Nb⁺ production from gas-phase NbS⁺ by loss of atomic sulfur was studied in ωB97M-V//ωB97X-D3(BJ) (remark: not checked against measurements; unsure, as CCSD(T) disagrees; an atom's spin-orbit lowering may be too small), where its 0 K dissociation energy equals 4.63 eV. Within ωB97M-V//ωB97X-D3(BJ), the gas-phase dissociation Ru(EtCp)(CO)⁺ → Ru(CO) + EtCp⁺ (remark: not checked against measurements; a ground state's spin is unsure) is found to have a 0 K dissociation energy of 5.30 eV. the gas-phase dissociation Rh(OMe)⁻ → Rh + OCH3⁻ was studied in ωB97M-V//ωB97X-D3(BJ) (remark: not checked against measurements; a ground state's spin is unsure; spin-contaminated; an atom's spin-orbit lowering may be too small), where its 0 K dissociation energy equals 2.16 eV. the reaction MoOBr4⁺(g, rearranged) → MoBr4⁺(g) + O(g) was studied in ωB97M-V//ωB97X-D3(BJ) (remark: not checked against measurements), where its 0 K dissociation energy equals 3.68 eV. gas-phase cleavage of W(PF3)2⁺ into W(PF3) and PF3 with charge retention on PF3 was studied in ωB97M-V//ωB97X-D3(BJ) (remark: not checked against measurements; a ground state's spin is unsure), where its 0 K dissociation energy equals 6.06 eV. gas-phase fragmentation of the VO(NH2)2⁻ anion to VO(NH2)⁻ and neutral NH2 was studied in ωB97M-V//ωB97X-D3(BJ) (remark: not checked against measurements), where its 0 K dissociation energy equals 3.70 eV. the gas-phase dissociation BMe2(SMe)⁺ → BMe2⁺ + SMe was studied in ωB97M-V//ωB97X-D3(BJ) (remark: not checked against measurements), where its 0 K dissociation energy equals 1.51 eV. SnH(CF3)⁻(g) → Sn(CF3)⁻(g) + H(g) was studied in ωB97M-V//ωB97X-D3(BJ) (remark: not checked against measurements), where its 0 K dissociation energy equals 2.68 eV. Within ωB97M-V//ωB97X-D3(BJ), the gas-phase dissociation SiF3(OtBu)⁻ (in loosely held pieces) → SiF2(OtBu) + F⁻ (remark: not checked against measurements) is found to have a 0 K dissociation energy of 3.90 eV. the gas-phase dissociation Mo(EtCp)(CO)2(NO)⁺ → Mo(EtCp)(CO)(NO)⁺ + CO was studied in ωB97M-V//ωB97X-D3(BJ) (remark: not checked against measurements; far from the other functionals; the double hybrid and the other functionals disagree), where its 0 K dissociation energy equals 1.40 eV. the gas-phase dissociation Rh(EtCp)(CO)2⁺ → Rh(CO)2 + EtCp⁺ was studied in ωB97M-V//ωB97X-D3(BJ) (remark: not checked against measurements; a ground state's spin is unsure), where its 0 K dissociation energy equals 4.58 eV. the gas-phase dissociation OsF3⁻ → OsF2⁻ + F was studied in ωB97M-V//ωB97X-D3(BJ) (remark: not checked against measurements), where its 0 K dissociation energy equals 4.01 eV. the gas-phase dissociation GeH2(OH)2⁻ → GeH(OH)2⁻ + H was studied in ωB97M-V//ωB97X-D3(BJ) (remark: not checked against measurements; the ion is at best metastable), where its 0 K dissociation energy equals 0.91 eV. the Mo + OH⁻ dissociation channel of gaseous Mo(OH)⁻ was studied in ωB97M-V//ωB97X-D3(BJ) (remark: not checked against measurements), where its 0 K dissociation energy equals 2.65 eV. Within ωB97M-V//ωB97X-D3(BJ), the gas-phase dissociation HfCl3(dmp)⁺ → HfCl3⁺ + dmp (dmp: 3-dimethylaminopropyl) (remark: not checked against measurements) is found to have a 0 K dissociation energy of 3.98 eV. the gas-phase dissociation c-C3F6O⁺ (rearranged) → C3F5O (SMILES FC(F)(F)[C]1OC1(F)F) + F⁺ (parent molecule: hexafluoropropylene oxide) was studied in ωB97M-V//ωB97X-D3(BJ) (remark: not checked against measurements), where its 0 K dissociation energy equals 11.84 eV. the breakup of the loosely bound anionic complex HfF4(OH2)⁻ into free F⁻ and neutral HfF3(OH2) in vacuum was studied in ωB97M-V//ωB97X-D3(BJ) (remark: not checked against measurements), where its 0 K dissociation energy equals 3.75 eV. Within ωB97M-V//ωB97X-D3(BJ), the gas-phase dissociation SiH2(SMe2)⁺ → SiH(SMe2) + H⁺ (remark: not checked against measurements) is found to have a 0 K dissociation energy of 9.72 eV. Within ωB97M-V//ωB97X-D3(BJ), the gas-phase dissociation TaCl(NMe2)⁺ → Ta(NMe2) + Cl⁺ (remark: not checked against measurements; a ground state's spin is unsure) is found to have a 0 K dissociation energy of 11.32 eV. the gas-phase dissociation HONO⁻ → N(OH)⁻ + O (parent molecule: nitrous acid) was studied in ωB97M-V//ωB97X-D3(BJ) (remark: not checked against measurements), where its 0 K dissociation energy equals 5.99 eV. the gas-phase dissociation HfCl2(OH)2⁻ → HfCl(OH)2 + Cl⁻ was studied in ωB97M-V//ωB97X-D3(BJ) (remark: not checked against measurements), where its 0 K dissociation energy equals 1.96 eV. SiF3O⁺ → SiOF2⁺ + F (gas phase) was studied in ωB97M-V//ωB97X-D3(BJ) (remark: not checked against measurements), where its 0 K dissociation energy equals 3.10 eV. the gas-phase dissociation HfCp(NH2)⁺ → Hf(NH2)⁺ + Cp was studied in ωB97M-V//ωB97X-D3(BJ) (remark: not checked against measurements; spin-contaminated), where its 0 K dissociation energy equals 4.55 eV. CoH(CO)2⁻(g) → Co(CO)2(g) + H⁻(g) was studied in ωB97M-V//ωB97X-D3(BJ) (remark: not checked against measurements; the double hybrid and the other functionals disagree), where its 0 K dissociation energy equals 2.65 eV. Sr⁺ production from gas-phase SrBr⁺ by loss of atomic bromine was studied in ωB97M-V//ωB97X-D3(BJ) (remark: not checked against measurements), where its 0 K dissociation energy equals 3.71 eV. Within ωB97M-V//ωB97X-D3(BJ), RuCl3(OH)⁺ → RuCl2(OH)⁺ + Cl (gas phase) (remark: not checked against measurements) is found to have a 0 K dissociation energy of 2.13 eV. Within ωB97M-V//ωB97X-D3(BJ), the gas-phase dissociation SH(NEtMe)⁺ → SH⁺ + NEtMe (remark: not checked against measurements) is found to have a 0 K dissociation energy of 5.23 eV. Within ωB97M-V//ωB97X-D3(BJ), the gas-phase dissociation GaCl3(NMe3)⁺ (in loosely held pieces) → GaCl3 + NMe3⁺ (remark: not checked against measurements) is found to have a 0 K dissociation energy of 0.30 eV. the gas-phase dissociation Ta(NtBu)(OH)3⁺ → Ta(OH)3 + NtBu⁺ (rearranged) was studied in ωB97M-V//ωB97X-D3(BJ) (remark: not checked against measurements), where its 0 K dissociation energy equals 3.69 eV. BCl2(PH3)⁻(g) → BCl(PH3)(g) + Cl⁻(g) was studied in ωB97M-V//ωB97X-D3(BJ) (remark: not checked against measurements; a ground state's spin is unsure; a ligand is only loosely held, with no true bond), where its 0 K dissociation energy equals 1.59 eV. InFI2⁻(g) → InI2⁻(g) + F(g) was studied in ωB97M-V//ωB97X-D3(BJ) (remark: not checked against measurements), where its 0 K dissociation energy equals 3.60 eV. the gas-phase dissociation Ir(allyl)(CO)3⁺ → Ir(allyl)(CO)2⁺ + CO was studied in ωB97M-V//ωB97X-D3(BJ) (remark: not checked against measurements; far from the other functionals), where its 0 K dissociation energy equals 1.12 eV.